Calculated properties

Q: What does DFT (PBEsol) give for Hg substituting for Zn (next to 4 Ta and 8 Zn) in TaCuZn2 (P4mm) (1 in 16)?
A: The substitution energy is 0.5 eV.

Task: estimate the MS-PBEl result for the (110) surface plane of RbBaHgBi intermetallic (F4̄3m) (5.9 Å thick film).
Answer: ionization energy 2.7 eV

Task: estimate the hybrid DFT (HSE06) result for the (11-20) surface of InGa2B2P5 (R3m) (3.6 Å film).
Answer: theoretical band gap 2.3 eV

Q: What does HLE17 give for Zr₂AgIn intermetallic (P4/mmm)?
A: The density of states within about 0.2 eV of the Fermi level is 0.861 states/eV per atom and the mean Fermi velocity is 3.242 10⁵ m/s.

Q: What does HSE12 give for titanium tin bismuth nitride (Ti₄SnBiN₂) (P6̄m2)?
A: The theoretical band gap is 0.0 eV.

Task: estimate the hybrid DFT (HSE06) result for the (100) surface plane of potassium manganese iodide (K₂MnI₅) (I4mm) (12.5 Å thick film).
Answer: net moment 0.5 μB/atom

Q: What does DFT (PBEsol) give for the neutral Va_Si defect (site 1 of 2) in 6R-CaSi₂ (24-atom cell, Si-rich growth conditions)?
A: The defect formation energy is 0.8 eV.

Task: estimate the DFT (PBEsol) result for the neutral Ta_Pt defect in TaPt intermetallic (P4/nmm) (32-atom cell, Pt-rich growth conditions).
Answer: defect formation energy 3.4 eV